First-principles data

With r²SCAN, we obtain for CsYIn2I4Br2 (P1, No. 1) (ε_[001] = -1%, uniaxial) (remark: without LO-TO splitting) a maximum zone-center phonon frequency (no LO-TO splitting) of 176 cm-1. With r²SCAN, we obtain for La4Al4SeS (C2/m, No. 12) a volume per atom of 26.4 Å³/atom. Calculations on BeCu2BrCl3 (Cm) with GGA-PBEsol yield a bulk modulus K of 33 GPa. Calculations on HfNbCSn (P63mc, No. 186) with MACE-MPA-0 (machine-learned potential) yield an elastic stiffness c44 of 99.42 GPa, a Poisson's ratio (Voigt–Reuss–Hill average) of 0.276, an isotropic aggregate V_P of 5.511 km s⁻¹, a v_t (polycrystal) of 3.064 km s⁻¹ and a Debye temperature derived from elastic moduli of 396.6 K. With SevenNet-l3i5 (machine-learned potential), we obtain for the Pd-Au-Cu compound PdAuCu (I4mm, No. 107) a ΔH_f of -0.11 eV per atom. Calculations on Sc2GeTe (P63/mmc, No. 194) (ε_[11-20] = +3.6%, uniaxial) with DFT-LDA yield a density of states within about 0.2 eV of the Fermi energy of 0.218 states/eV per atom. With GGA-PBEsol, we obtain for scandium tantalum oxide (ScTaO4) (P2/c, No. 13) (constrained to the ScBiO4 lattice) a minimum optical phonon frequency ω_min at the Γ point (imaginary modes negative) of 91.57 cm-1, an ε_∞ (isotropic average) of 5.146 and a mean long-wavelength refractive index of 2.269. Calculations on the W-Cu-Al compound WCu4Al3 (P4/mmm, No. 123) with HSE (remark: doubtful: it relaxed to a cell whose proportions differ from the given one's by over 8%) yield a calculated electronic band gap of 0.00 eV.